Computed values

AuZn2Bi (P4/mmm, #123) by r²SCAN+rVV10 -> calculated band-gap energy 0.00 eV
SrCaTa2O6 (Pmc21, #26) by r²SCAN -> net magnetization 0.00 μB per atom
CrRh4 (R-3m) by r²SCAN -> highest magnetic moment on any atom 2.65 Bohr magnetons, saturation magnetization 0.00 T, magnitude of the spin polarization at the Fermi level 0.00 %, energetic preference for ferromagnetism over the lowest-lying alternative ordering -352 meV per magnetic atom
Ca3PtAs2 (Pnma, #62) by r²SCAN -> rigidity modulus 32 GPa, modulus of elasticity 80 GPa
Ag2ZnSiS4 (I-42m) by r²SCAN+rVV10 -> net magnetization 0.00 μB per atom
ordered BiTe0.5Se2.5 (P21/m, #11) by r²SCAN+rVV10 -> calculated band-gap energy 0.32 eV
MnRuO3(SO4) (P-3, #147) by r²SCAN+U+rVV10 -> highest magnetic moment on any atom 2.76 Bohr magnetons, saturation magnetization 0.22 T, magnitude of the spin polarization at the Fermi level 98 %, energetic preference for ferromagnetism over the lowest-lying alternative ordering -50 meV per magnetic atom
Ho2Rh3Ge5 (Ibam), (010) surface by r²SCAN -> γ_surf 1.25 J m-2
MgZr3N4 (I4/mmm, #139) by r²SCAN -> calculated density 6.30 g/cc, signed distance to the hull of all other phases (positive above) 14 meV/atom, crystal binding energy relative to isolated atoms 6.54 eV per atom, DOS at the Fermi level 0.22 per eV per atom
TiMnH (P4/mmm, #123) by r²SCAN -> enthalpy of formation -0.27 eV per atom
W5O2N6 (P63mc) by HSE -> net magnetization 0.00 μB per atom
HgGeSb2(114) (I-42d, #122) by r²SCAN+rVV10 -> γ_surf 0.55 J m-2
Mg2MnWN4 (P-1) by r²SCAN (remark: the magnetic order is undecided) -> net magnetization 0.25 μB per atom
Fe2SBr2 (C2/m) by r²SCAN -> net magnetization 0.00 μB per atom
LiCr2Re2F15 (C2/c) by r²SCAN+U -> rigidity modulus 27 GPa, modulus of elasticity 61 GPa
NiAlAsSe (Pmmn) by r²SCAN+rVV10 -> enthalpy of formation -0.41 eV per atom
tellurium disulfide(40-1) (C2, #5) by r²SCAN+rVV10 -> γ_surf 0.22 J m-2
RuIr11 (Cmmm) by r²SCAN -> net magnetization 0.00 μB per atom
Mn2F5 (C2/m) by r²SCAN+U -> energetic preference for ferromagnetism over the lowest-lying alternative ordering -8 meV per magnetic atom
Ni2Pd11Sb2 (C2/m, #12) by r²SCAN (remark: the magnetic order is undecided) -> net magnetization 0.18 μB per atom
Ca3MgSe4 (Pm-3m, #221) by r²SCANh -> average volume per atom 24.9 Å³ per atom
NaSrSb (Pnma, #62) by HSE -> calculated band-gap energy 1.74 eV
ZrTi2Si (P42/n, #86) by r²SCAN -> enthalpy of formation -0.52 eV per atom
KNi2O4 (P21/m), u: 13.0, double counting: following, kelvin: 600 by PBEsol+DMFT at 600 K with U = 13 eV -> relative DMFT spectral weight of the magnetic ions at the poorer gap edge (taken as 0 for no gap or a gap set by a wide band) 0.00 %